First-principles data

fluorinated monoclinic HfO2(-111), with 18.3 F per nm², after adding 6.1 HF per nm², one impact of a neutral 50 eV Ar atom, incident along the normal, aimed at a point 0.1 Å from the highest Hf atom, on a line that passes 1.11 Å from F 1.6 Å above the top and 1.72 Å from F 1.2 Å above the top, slab at 0 K, depths below the host's highest atom, negative above it by r2SCAN molecular dynamics (remark: one trajectory, not a mean) => depth of the impinging particle after 27.4 fs of simulation time -1.42 Å, depth of the impinging particle after 37.3 fs of simulation time -1.88 Å, depth of the impinging particle after 46 fs of simulation time -2.44 Å, depth of the impinging particle after 54.6 fs of simulation time -3.00 Å, depth of the impinging particle after 62.9 fs of simulation time -3.55 Å